compound	symmetry	system	method	remark	result
cubic La4PoTe3	Pm-3m	neutral vacancy on the Te sublattice (V_Te), 32-site supercell	DFT-HSE06	-	density of states within about 0.4 eV of the Fermi level 0.588 states/eV per atom
(100) orthorhombic Ca2MgNi2 surface	Immm	d_slab = 6.2 Å	DFT-HSE06	-	work function 3.25 eV
InCuBi	F-43m	-	DFT-PBEsol	-	volume 23.1 Å³/atom
CmCl3	P63/m	(0001) surface, 10.3 Å film	DFT-PBEsol	-	net moment 1.75 μB/atom
monoclinic Sc6P3As2Sb	C2/m	neutral vacancy on the P sublattice (V_P) (site 2 of 2), 36-site supercell	vdW-DF2	-	density of states within about 0.4 eV of the Fermi level 0.256 states/eV per atom
WPd4	I4/m	(001) surface, 7.6 Å film	DFT (LDA)	-	density of states within about 0.2 eV of the Fermi level 0.898 states/eV per atom
cubic NbCoNiAl	F-43m	neutral Al on the Ni site (Al_Ni), 32-site supercell	DFT-r2SCAN	doubtful	density of states within about 0.4 eV of the Fermi level 0.607 states/eV per atom; spin polarisation near the Fermi level -27.64 %; net spin moment of the cell 10.99 μB; largest spin moment on one atom 1.446 μB
Ba3Sr3Ge2O2	R-3m	-	MACE-MPA-0 (machine-learned potential)	-	elastic constant C44 30.31 GPa; highest zone-centre vibration of the computed cell 304.8 cm⁻¹; Poisson's ratio (Hill average) 0.227; longitudinal speed of sound in a polycrystal 4.133 km/s; transverse speed of sound in a polycrystal 2.456 km/s; elastic Debye temperature 264.8 K
hexagonal SnMoTe4	P-6m2	neutral Te on the Sn site (Te_Sn), 24-site supercell	r2SCAN+rVV10	-	mean outward shift of the defect site's first shell of neighbours 0.037 Å; largest shift of a host atom 0.048 Å
rhombohedral Ba2Pt6BSb	R-3m	neutral vacancy on the Pt sublattice (V_Pt), 30-site supercell	DFT-r2SCAN	-	mean outward shift of the defect site's first shell of neighbours 0.003 Å; largest shift of a host atom 0.359 Å
La8Si5As	I-4	neutral Si vacancy (site 1 of 2), 28-atom cell, from the pure elements	optB88-vdW	doubtful: it includes the strain energy of another functional's geometry	defect formation energy 2.28 eV
RhGe	Pnma	(001) surface, 12.9 Å film	DFT-PBEsol	-	density of states within about 0.2 eV of the Fermi level 0.467 states/eV per atom
(110) tetragonal MgSnBi2 surface	I-42d	d_slab = 9.5 Å	PBEsol+D3(BJ)	-	calculated band gap 0.24 eV
tetragonal Pt9In2Bi	P4/mmm	neutral Pt on the In site (Pt_In), 24-site supercell	r2SCAN+SOC	-	density of states within about 0.4 eV of the Fermi level 0.721 states/eV per atom
Ru3NiAl6	Amm2	neutral Al vacancy (site 2 of 6), 30-atom cell	DFT-r2SCAN	-	mean outward shift of the defect site's first shell of neighbours -0.046 Å; largest shift of a host atom 0.166 Å
tetragonal LaScRhSi2	I-4m2	Sn atom occupying a Si lattice site (Sn_Si), site fraction 1/10	r2SCAN+SOC	-	substitution energy 0.56 eV
(110) tetragonal BaCaAu2 surface	P4/mmm	d_slab = 5.3 Å	DFT-HSE06	-	calculated band gap 0.00 eV
monoclinic Li2MnBr5	Cm	Ni atom occupying a Mn lattice site (Ni_Mn), site fraction 1/4	DFT-PBEsol	-	substitution energy 1.53 eV
Hf2NbTe2	I4/mmm	sheet, 3 layers	r2SCAN+D3(BJ)	doubtful	cleavage energy 0.59 J/m2
LiFeO3	R-3	Co substituting for Fe, 1 in 8	DFT-HSE06	doubtful: it includes the strain energy of another functional's geometry	substitution energy 1.51 eV
orthorhombic Rh2PtCuAl8	C222	neutral Cu on the Pt site (Cu_Pt), 48-site supercell	DFT-HSE06	-	density of states within about 0.4 eV of the Fermi level 0.330 states/eV per atom
triclinic ScAg5O9	P1	middle dopant–dopant configuration	optB88-vdW	doubtful: it includes the strain energy of another functional's geometry	interaction energy of the pair (negative for attraction) -0.054 eV
rhombohedral SrRu2IrGa4	R-3m	neutral Ru on the Sr site (Ru_Sr), 32-site supercell, all Δμ = 0 relative to the elemental phases	DFT (LDA)	doubtful: it includes the strain energy of another functional's geometry	defect formation energy 4.21 eV
triclinic Sn5Ge6Si5	P1	neutral vacancy on the Sn sublattice (V_Sn) (site 1 of 5), 32-site supercell, all Δμ = 0 relative to the elemental phases	DFT (LDA)	doubtful: it includes the strain energy of another functional's geometry	defect formation energy 2.72 eV